1. amorphous SiO2 with 4.1 Si-CH3 per nm², O atom (in C5H8O2; bonded to H and C) of reacted acetylacetone (enol) (turned into C6H11O2 (with CH3 from the slab, on Si)), coverage 0.69 per nm²: r²SCAN ΔSCF on r²SCAN+rVV10 geometries (remark: its lab check passed, but had no case like this; one small patch, and a learned potential made the glass; other products may be lower) oxygen 1s ionisation energy referred to the adsorbate-free surface's vacuum level after calibration against a single measured line 537.54 eV, oxygen 1s core-electron binding energy shift (ΔCEBE) from the same level in the substrate 0.20 eV, initial-state contribution to the O 1s core-level shift relative to the substrate peak -0.45 eV, final-state component of the O 1s CLS (referenced to the substrate line) 0.65 eV
2. OH-terminated amorphous InGaZnO4 (6.9 OH nm⁻²), surface O atom (bonded to 2 Zn, and to Ti of the adsorbate; 0.3 Å below the adsorbate-free surface's top heavy atom) beside intact adsorbed TiCl4, coverage 0.86 per nm²: r²SCAN ΔSCF on r²SCAN+rVV10 geometries (remark: its lab check passed, but had no case like this; one small patch, and a learned potential made the glass; the surface is metastable, as it has a lower form; a bond of the surface opens) oxygen 1s ionisation energy referred to the adsorbate-free surface's vacuum level after calibration against a single measured line 535.80 eV, oxygen 1s core-electron binding energy shift (ΔCEBE) from the same level in the substrate 1.25 eV, initial-state contribution to the O 1s core-level shift relative to the substrate peak 1.09 eV, final-state component of the O 1s CLS (referenced to the substrate line) 0.16 eV
3. TiN(001)/a-ZrO2/TiN(001) stack, O atom (bonded to 4 Zr at 2.05 to 2.50 Å; 4.4 Å into the amorphous ZrO2 from the electrode's outer plane) in a stack: r²SCAN ΔSCF (remark: atoms' shifts narrowly missed their lab check; one small model of the interface; the stack has a lower, rebuilt form; the oxide's binding energies are probably too high) O 1s core-level binding energy referenced to EF and calibrated against one experimental peak 530.51 eV
4. GeO2 on Ge(001) (model 2), mean line of the regular O atoms inside the amorphous GeO2 in a stack: r²SCAN ΔSCF on HSE06 geometries (remark: one small model of the interface) depth of the O 1s core level below the Ge valence band maximum, calibrated using one measured XPS peak 531.46 eV
5. O-covered Ir(111) (0.25 ML, fcc sites, 2×2), surface O atom (bonded to 3 Ir, and to Si of the adsorbate; 0.2 Å above the adsorbate-free surface's top heavy atom) beside reacted SiMe3Cl (split into C3H9Si (on O) and Cl (on Ir)), coverage 0.98 per nm²: PBEsol ΔSCF on r²SCAN+rVV10 geometries (remark: its lab check passed, but had no case like this; other products may be lower) O 1s core-level binding energy relative to EF (calibrated against one experimental peak) 530.85 eV
6. bare Mo(110), O atom (bonded to H and S) of intact adsorbed MeSO3H, coverage 0.89 per nm²: RPBE ΔSCF on r²SCAN+rVV10 geometries (remark: its lab check passed, but had no case like this; at best metastable, as a reacted form is lower) O 1s core-level binding energy relative to EF (calibrated against one experimental peak) 533.71 eV
7. amorphous Ta2O5 between TiN(001) electrodes with 5.2 more O per nm², O atom (bonded to 2 Ta at 1.92 to 2.08 Å and 1 Ti at 2.59 Å; 2.4 Å into the amorphous Ta2O5 from the electrode's outer plane) in a stack: LAK ΔSCF on r²SCAN geometries (remark: atoms' shifts narrowly missed their lab check; one small model of the interface; the oxide's binding energies are probably too high) O 1s core-level binding energy referenced to EF and calibrated against one experimental peak 530.62 eV
8. Ge(100)-(2×1) with one OH and one H coadsorbed on each dimer in a non-alternating arrangement along the row, surface O atom (bonded to Ge, and to Si of the adsorbate; level with the adsorbate-free surface's top heavy atom) beside the adsorbed product of the step O-H* + SiH3(NiPr2) → O-SiH3* + HNiPr2, coverage 0.78 per nm²: PBEsol ΔSCF on r²SCAN+rVV10 geometries (remark: its lab check passed, but had no case like this; the product may have lower forms) oxygen 1s ionisation energy referred to the adsorbate-free surface's vacuum level after calibration against a single measured line 535.60 eV
9. Si(100)-(2×1), with one F on each dimer atom, O atom (bonded to 2 Si of the surface) of reacted N2O (split into N2 (with no bond to the surface) and O (on Si)), coverage 0.85 per nm²: r²SCAN ΔSCF on r²SCAN+rVV10 geometries (remark: other products may be lower) oxygen 1s ionisation energy referred to the adsorbate-free surface's vacuum level after calibration against a single measured line 537.86 eV
10. bare wurtzite ZnO(10-10) surface, surface O atom (bonded to 2 Zn, and to Hf of the adsorbate; 0.2 Å below the adsorbate-free surface's top heavy atom) beside the adsorbed product of the step Hf(NMe2)3* → Hf(NMe2)2* + NMe2* (earlier: Hf(NMe2)4 dissociates at its bond to NMe2), coverage 0.75 per nm²: HSE06 ΔSCF on r²SCAN+rVV10 geometries (remark: its lab check passed, but had no case like this; the product may have lower forms) oxygen 1s ionisation energy referred to the adsorbate-free surface's vacuum level after calibration against a single measured line 535.67 eV, oxygen 1s core-electron binding energy shift (ΔCEBE) from the same level in the substrate 0.30 eV
11. hydroxylated monoclinic ZrO2(-111), with 4.5 bridging OH per nm², O atom (bonded to Mo, and to Zr of the surface) of intact adsorbed MoO2Cl2, coverage 0.75 per nm²: PBEsol ΔSCF on r²SCAN+rVV10 geometries (remark: its lab check passed, but had no case like this; a bond of the surface opens) oxygen 1s ionisation energy referred to the adsorbate-free surface's vacuum level after calibration against a single measured line 535.68 eV, oxygen 1s core-electron binding energy shift (ΔCEBE) from the same level in the substrate 0.85 eV
12. m-phase HfO2(010) film between TiN(001) contacts with 7.5 added oxygen atoms per square nanometer, O atom (bonded to 3 Hf at 1.99 to 2.23 Å; 2.2 Å from the defect's centre; 3.8 Å into the monoclinic HfO2(010) from the electrode's outer plane) at an O vacancy (1.6 Å into the monoclinic HfO2(010) from the electrode's outer plane) in a stack: PBEsol ΔSCF on r²SCAN geometries (remark: atoms' shifts narrowly missed their lab check; one small model of the interface; a lower structure may be missing; the oxide's binding energies are probably too high) O 1s core-level binding energy referenced to EF and calibrated against one experimental peak 530.99 eV
13. clean NiAl(110), O atom (bonded to C, and to Al of the surface) of intact adsorbed HCOOH, coverage 1.08 per nm²: r²SCAN ΔSCF on r²SCAN+rVV10 geometries (remark: its lab check passed, but had no case like this) O 1s core-level binding energy relative to EF (calibrated against one experimental peak) 530.61 eV
14. O-terminated TiN(111) (1 ML of O on the sites of the next N layer, with H on one third of the O atoms), surface O atom (bonded to 3 Ti; accepting an H bond from N; 0.1 Å below the adsorbate-free surface's top heavy atom) beside reacted BuNH2 (turned into C4H12N (with H from the slab, with no bond to the surface)), coverage 1.08 per nm²: PBEsol ΔSCF on r²SCAN+rVV10 geometries (remark: its lab check passed, but had no case like this; an idealized termination; other products may be lower; the hole is probably overscreened in this small cell) O 1s core-level binding energy relative to EF (calibrated against one experimental peak) 530.48 eV
15. amorphous Al2O3 MIM capacitor with Ru(0001) electrodes, O atom (bonded to 3 Al at 1.74 to 1.85 Å; 3.5 Å into the amorphous Al2O3 from the electrode's outer plane) in a stack: PBEsol ΔSCF on r²SCAN geometries (remark: atoms' shifts narrowly missed their lab check; one small model of the interface; the stack has a lower, rebuilt form; the oxide's binding energies are probably too high) O 1s core-level binding energy referenced to EF and calibrated against one experimental peak 531.36 eV
16. OH-terminated amorphous Al2O3 (7.2 OH nm⁻²), surface O atom (bonded to 2 Al, and to Hf of the adsorbate; 1.3 Å below the adsorbate-free surface's top heavy atom) beside the adsorbed product of the step O-H* + HfCl4 → O-HfCl3* + HCl, coverage 0.90 per nm²: r²SCAN ΔSCF on r²SCAN+rVV10 geometries (remark: its lab check passed, but had no case like this; one small patch, and a learned potential made the glass; the surface is metastable, as it has a lower form; the product may have lower forms) oxygen 1s ionisation energy referred to the adsorbate-free surface's vacuum level after calibration against a single measured line 535.55 eV, oxygen 1s core-electron binding energy shift (ΔCEBE) from the same level in the substrate -0.48 eV, initial-state contribution to the O 1s core-level shift relative to the substrate peak -0.19 eV, final-state component of the O 1s CLS (referenced to the substrate line) -0.29 eV
17. amorphous HfO2 layer between (110)-oriented tungsten electrodes with an additional 6.2 oxygen atoms per square nanometre, mean line of the regular O atoms 3 to 5.5 Å from the metal in the amorphous HfO2 in a stack: r²SCAN ΔSCF (remark: one small model of the interface; the stack has a lower, rebuilt form; the oxide's binding energies are probably too high) O 1s core-level binding energy referenced to EF and calibrated against one experimental peak 531.19 eV
18. amorphous HfO2 with 6.7 OH per nm², surface O atom (bonded to H and 3 Hf; 2.5 Å below the adsorbate-free surface's top heavy atom) beside reacted HCOOH (split into CHO2 (on Hf) and H (on O)), coverage 0.84 per nm²: PBEsol ΔSCF on r²SCAN+rVV10 geometries (remark: its lab check passed, but had no case like this; one small patch, and a learned potential made the glass; other products may be lower) oxygen 1s ionisation energy referred to the adsorbate-free surface's vacuum level after calibration against a single measured line 536.76 eV, oxygen 1s core-electron binding energy shift (ΔCEBE) from the same level in the substrate 2.25 eV
19. bixbyite-phase Y2O3(111) after hydroxylation, with 3.1 OH/nm² in bridging positions, surface O atom (bonded to H and 3 Y; 0.1 Å below the surface's top heavy atom; one of 3 alike): PBEsol ΔSCF on r²SCAN+rVV10 geometries (remark: its lab check passed, but had no case like this) O 1s binding energy (referenced to the vacuum level, calibrated to one measured line) 535.97 eV, oxygen 1s core-electron binding energy shift (ΔCEBE) from the same level in the substrate 2.82 eV
20. HfO2/nitrided-SiO2 gate stack on Si(001), mean line of the regular O atoms inside the amorphous HfO2 in a stack: HSE06 ΔSCF (remark: one small model of the interface; includes this model's interface dipole) depth of the O 1s core level below the Si valence band maximum, calibrated using one measured XPS peak 530.59 eV
21. amorphous Al2O3 layer between (110)-oriented molybdenum electrodes with an additional 6.2 oxygen atoms per square nanometre, O atom (bonded to 3 Al at 1.76 to 2.03 Å; 2.7 Å from the defect's centre; 5.3 Å into the amorphous Al2O3 from the electrode's outer plane) at interstitial O (3.5 Å into the amorphous Al2O3 from the electrode's outer plane) in a stack: PBEsol ΔSCF on r²SCAN geometries (remark: atoms' shifts narrowly missed their lab check; one small model of the interface; the stack has a lower, rebuilt form; includes a wider rearrangement of the stack; the oxide's binding energies are probably too high) O 1s core-level binding energy referenced to EF and calibrated against one experimental peak 531.68 eV
22. gaseous carbon monoxide (CO), O atom (bonded to C), isolated molecule: PBEsol ΔSCF on r²SCAN+rVV10 geometries O 1s binding energy (referenced to the vacuum level, calibrated to one measured line) 542.74 eV, oxygen 1s core-electron binding energy shift (ΔCEBE) from O bonded to 2 H in gaseous H2O 2.84 eV
23. clean Al(111) surface, O atom (bonded to 3 Al of the surface) of the adsorbed product of the step MoO2Cl2 → MoOCl2* + O*, coverage 0.91 per nm²: PBEsol ΔSCF on r²SCAN+rVV10 geometries (remark: its lab check passed, but had no case like this; the product may have lower forms) O 1s core-level binding energy relative to EF (calibrated against one experimental peak) 531.16 eV
24. monoclinic HfO2(010) between Mo(110) electrodes with 5.6 more O per nm², O atom (bonded to 1 Hf at 2.08 Å and 3 Mo at 2.11 to 2.34 Å; 1.4 Å outside the electrode's outer plane) in a stack: LAK ΔSCF on r²SCAN geometries (remark: atoms' shifts narrowly missed their lab check; one small model of the interface; the oxide's binding energies are probably too high) O 1s core-level binding energy referenced to EF and calibrated against one experimental peak 530.70 eV